DFT results

According to transition-state theory on optB88-vdW//r2SCAN+rVV10 (no better than guessing on published processes), the initial uptake of bis(ethylbenzene)molybdenum after the inhibitor 3-hexyne (100 Pa; a full layer wherever it stays) on clean Mo(110) compared with amorphous SiO2 with an OH density of 4.1 nm⁻² (precursor partial pressure 10 Pa) (remark: r2SCAN+rVV10 missed its lab check on sticking probabilities; first steps on ideal surfaces, not a film's selectivity; one patch of a glass that a learned potential made; the limits are for a further step that takes 1 s or no time; the slab has a lower form; this approach missed its lab check on selectivity; uptake on Mo(110) is rough; uptake on SiO2 is rough) has a lower limit of log10 of the uptake-rate ratio Mo(110)/SiO2 at 150 °C of -18.0, a lower limit of log10 of the uptake-rate ratio Mo(110)/SiO2 at 250 °C of -13.7, a lower limit of log10 of the uptake-rate ratio Mo(110)/SiO2 at 350 °C of -11.6, an upper limit of the log10 uptake-rate ratio Mo(110)/SiO2 at 150 °C of -14.9, an upper limit of the log10 uptake-rate ratio Mo(110)/SiO2 at 250 °C of -9.4 and an upper limit of the log10 uptake-rate ratio Mo(110)/SiO2 at 350 °C of -5.7.